Calculated properties

With PBEsol, we obtain for monoclinic YCo2Au2As2 (yttrium cobalt gold arsenide) [Pm] a mean interatomic distance between yttrium and its 14 nearest neighbouring atoms of 3.079 angstrom.